| Crystal | Space group | Case | Method | a-axis length [Å] | Lattice parameter b [Å] | c lattice constant [Å] | Average of the 3 shortest interatomic distances from the doping site [Å] | Volume change per atom [%] |
|---|---|---|---|---|---|---|---|---|
| NbW3Se5Te3 | P1 | point defect Br_Se (site 5 of 5), 1 of 10 replaced | r²SCAN+rVV10 | 3.423 | 5.936 | 13.93 | 2.644 | 0.215 |